With r²SCAN on HSE06 geometries, we obtain for the Mg-Mg pair (Mg$_{\mathrm{Hf}}$–Mg$_{\mathrm{Hf}}$) in o-hafnium(IV) oxide (No. 29) (charge -1, spin 1/2, about C1 symmetry, nucleus: Hf with 7 O at 2.04 to 2.30 Å, 2.3 Å from the atom with the most spin) (remark: this charge is never the stable one; the electron may be partly the host's own; the isotropic part lacks core polarization) an isotropic hyperfine coupling constant of ¹⁷⁷Hf of -7.59 MHz and an axial part (A∥ − A$_{iso}$)/2 of the ¹⁷⁷Hf hyperfine tensor of -0.48 MHz.